## SH- and H-passivated Ge(100)-2×1 (one of each per dimer, SH lining one side of the row and H the other), Cl atom (in Cl3Hf; bonded to Hf; Cl-Hf 2.38 Å; one of 2 alike) of the adsorbed product of the step S-H* + HfCl4 → S-HfCl3* + HCl, adsorbate coverage of 0.78 per nm²
r2SCAN on r2SCAN+rVV10 geometries results
remark: the product may have lower forms
Bader charge of Cl (ground state): -0.64 e
Bader charge of Cl (with the core hole, counting its charge): 0.04 e
adsorbate's gain of Bader electrons with the core hole (which overstates the charge transfer): 0.23